| Formula | Space group | System | Theory | Remark | Calculated band gap [eV] | lab value |
|---|---|---|---|---|---|---|
| CrPd3 | R-3m | - | DFT (r2SCAN) | not the ground state | 0.0 | - |
| In5GaSb6 | C2/m | under 0.5 GPa pressure | rSCAN | - | 0.0 | - |
| YSc2N3 | P-3m1 | -1% uniaxial strain along [0001] | PBEsol0 | doubtful: the step to a band edge, which was taken from another method's bands, may not hold here | 1.5 | - |
| RhPt | R-3m | (10-10) plane strained biaxially by -4.5% | LDA (VWN) | - | 0.0 | - |
| Al3AsSb2 | Imm2 | - | DFT-PBEsol | - | 1.0 | - |
| ordered CuIn0.25Ga0.75O2 | P-3m1 | - | DFT (r2SCAN) | - | 0.9 | - |
| Na4H3F | P4/mmm | +0.75% shear strain between [110] and [001] | PBEsol0 | - | 5.7 | - |
| ordered Cd0.5Zn0.5O | R3m | - | DFT-PBE | doubtful: the gap is so narrow that the bands may be crossed or inverted | 0.0 | - |
| Ni6Ag2BiSb | Pmm2 | - | DFT-PBEsol | - | 0.0 | - |
| In3GaSe4 | P3m1 | +1% biaxial strain in the (11-20) plane, other dimensions held | PBE+D3 | - | 0.3 | - |
| manganese phosphorus trisulfide | C2/m | - | HSE03 | - | 2.4 | optical gap = 3.0 eV (monoclinic) |
| CdSnSeTe | R3m | - | SCAN | - | 0.0 | - |
| ordered Ge2.5Si0.5N4 | I-4 | (001) plane strained biaxially by +2.4% | DFT-PBEsol | - | 1.9 | - |
| Be3CdO4 | Amm2 | - | DFT-PBE | - | 2.3 | - |
| ordered Sn0.5Si1.5GeC | P3m1 | (0001) plane strained biaxially by +2% | DFT (LDA) | - | 0.0 | - |
| TaNbO5 | C2/m | +2% [010] uniaxial strain, lateral dimensions fixed | DFT-PBE | - | 1.7 | - |